Calculated properties

## ordered BaI₀.₅Cl₁.₅ (space group Cm)
PET-OMat-S (machine-learned potential) results
remark: doubtful: it includes the strain energy of another functional's geometry
formation energy per atom: -2.5 eV/atom

## Na₂BeGeSe₃S (space group P1), (001) in-plane biaxial strain of +0.75%
PET-OMat-S (machine-learned potential) results
E_strain: 0.557 meV atom⁻¹
⟨σ∥⟩ (tension positive): 0.515 GPa

## TaV (space group P4/nmm), 2/2 SL
vdW-DF3-opt2 results
near-Fermi-level density of states (DOS, window half-width ≈ 0.4 eV): 1.456 states/eV per atom

## Nb₆PtAg (space group Pm3̄)
PET-OMAD-S (machine-learned potential) results
mean atomic volume: 17 Å3/atom

## Mo₃As (space group Pm3̄n)
PBEsol results
calculated Eg: 0.0 eV

## ordered Sr₀.₈Ca₀.₂O (space group I4/m)
r2SCAN results
formation energy per atom: -3.0 eV/atom

## Li₂CdGeS₂Se₂ (space group C2)
LDA results
mean atomic volume: 22 Å3/atom

## AlIn3NP3 (space group Cm), +1.2% shear strain between [100] and [010]
r2SCAN results
minimum optical phonon frequency ω_min at the Γ point (imaginary modes negative): 57.30 cm^-1

## NaBiF₄ (space group I4₁/amd)
r2SCAN results
mean atomic volume: 14 Å3/atom

## LaYTa2O8 (space group P2), +1.2% biaxial strain in the (001) plane
DD-RSH-CAM results
calculated Eg: 6.8 eV

## MgTlO₆I (space group P312), P = 4 GPa
r2SCAN results
minimum optical phonon frequency ω_min at the Γ point (imaginary modes negative): 95.08 cm^-1

## KGeAs (space group R3m)
PET-OMat-S (machine-learned potential) results
formation energy per atom: -0.3 eV/atom

## BaNi2Ge2O7 (space group I4/mmm)
HSE06 results
remark: not the ground state
minimum optical phonon frequency ω_min at the Γ point (imaginary modes negative): 29.88 cm^-1

## ordered Ag₂CdSiSe₃.₅S₀.₅ (space group Pm)
PBEsol results
effective mass of electrons: 0.09 m_e

## TiMoGeC₃ (space group P3m1), (0001) in-plane biaxial strain of +1.6%
PET-MAD-S 1.6 (machine-learned potential) results
mean atomic volume: 13 Å3/atom

## In₃O₄I (space group P4/mmm), cell parameters taken from Bi₃O₄I
HSE06 results
near-Fermi-level density of states (DOS, window half-width ≈ 0.2 eV): 0.085 states/eV per atom

## NbIrCoAl (space group F4̄3m)
r2SCAN-L results
total magnetic moment per atom: 0.5 Bohr magnetons per atom

## Mg7In (space group Fm-3m)
PBEsol results
mean atomic volume: 23 Å3/atom

## V3Ta2WC6 (space group P4mm)
r2SCAN results
mean atomic volume: 10 Å3/atom

## MgCd2Hg2Se5 (space group Imm2)
PET-OMAD-S (machine-learned potential) results
GH: 13.75 GPa
Hill-averaged Young's modulus: 37.75 GPa
ν_VRH: 0.372
vL (polycrystal): 3.302 km s⁻¹
polycrystalline shear wave velocity: 1.489 km s⁻¹
elastic Debye temperature θD: 164.7 K

## K₃RbBeSb₂ (space group R3m)
r2SCAN results
ρ: 2.590 g cm⁻³
mean nearest-neighbour distance: 3.015 Å
cell length a: 6.030 Å
length of lattice vector c: 27.81 Å
average Sb-site bond length (first coordination sphere): 2.272 Å

## CdPbF₆ (space group R3̄)
PBEsol+D3 results
minimum optical phonon frequency ω_min at the Γ point (imaginary modes negative): 45.78 cm^-1

## Rh₁₀SnPb (space group C2/m), +1% axial strain in the [100] direction
r2SCAN results
mean atomic volume: 15 Å3/atom

## Ta₂O₅ (space group Cmmm), Cmmm starting structure
r2SCAN results
formation energy per atom: -3.1 eV/atom
expt.: Ta2O5 (phase not stated): formation enthalpy -2090 kJ/mol (298 K)

## Ti₆Nb₂VZn₃ (space group Cmmm), (001) in-plane biaxial strain of -2.4%
HSE06 results
near-Fermi-level density of states (DOS, window half-width ≈ 0.4 eV): 0.907 states/eV per atom
E_strain: 8.407 meV atom⁻¹
⟨σ∥⟩ (tension positive): -3.415 GPa

## SrPdGe3 (space group Fmm2)
PBEsol results
cell length a: 6.295 Å
unit cell dimension b: 6.311 Å
length of lattice vector c: 10.18 Å
ρ: 6.766 g cm⁻³
mean nearest-neighbour distance: 2.647 Å
average distance between Sr and its 17 nearest neighbours: 3.401 Å

## Ag₂Si (space group R3̄m)
optB88-vdW results
mean atomic volume: 18 Å3/atom

## La6SbPSe4 (space group C2/m), on the lattice of La6AsPSe4
r2SCAN results
minimum optical phonon frequency ω_min at the Γ point (imaginary modes negative): 79.10 cm^-1

## ordered SrSe₀.₂₅Te₀.₇₅ (space group Cmmm)
HSE06 results
calculated Eg (direct): 2.497 eV

## Hg₃NI₃ (space group Pm)
PET-OMAD-S (machine-learned potential) results
minimum optical phonon frequency ω_min at the Γ point (imaginary modes negative): 16.53 cm^-1

## NbNiGe (space group I4/mmm)
LAK results
formation energy per atom: -0.4 eV/atom

## CoPd₃ (space group P4/mmm), (001) in-plane biaxial strain of +2%
PBEsol results
cell length a: 2.750 Å
length of lattice vector c: 7.317 Å
ρ: 11.35 g cm⁻³
mean nearest-neighbour distance: 2.617 Å
minimum first-shell coordination distance d_min of Co: 2.573 Å
d_max from Co to its first coordination shell: 2.750 Å